compound  space group  functional  shear modulus [GPa]  modulus of elasticity in tension [GPa]  Poisson coefficient  D_calc [g/cm3]  hydrostatic bulk modulus [GPa]  elastic anisotropy index Aᵁ
Al13 Mg16  I-43m  r²SCAN  31.0  78.2  0.26  2.16  54.2  0.03